| Crystal | Functional | Remark | r(Ir···Cl) of the scissile bond in the transition structure [Å] | Forming Al-Cl bond distance at the TS [Å] | Magnitude of the imaginary vibrational wavenumber at the saddle point, slab kept rigid [1/cm] | net QTAIM charge on the adsorbate in the transition state [e] | ZPE correction to the forward barrier [eV] |
|---|---|---|---|---|---|---|---|
| the reaction Al(N(CH3)2)3* + IrCl(CO)3* → Al(N(CH3)2)3Cl* + Ir(CO)3* on Al/Ir-terminated IrAl(110) | rev-vdW-DF2 | a much lower path may exist | 2.99 | 2.47 | 39 | -1.83 | 0.03 |